Calculated properties

[optB88-vdW] CsGeSbCl6 (P312) (remark: doubtful: it includes the strain energy of another functional's geometry): formation enthalpy = -1.31 eV per atom
[r²SCAN] Pt3Rh (P63/mmc): crystal density = 19.04 g/cm3, average nearest-neighbor distance ⟨d_NN⟩ = 2.713 Å, lattice parameter along the a axis = 5.449 Å, cell length c = 4.668 Å, average Pt-site bond length (12 nearest neighbors) = 2.770 Å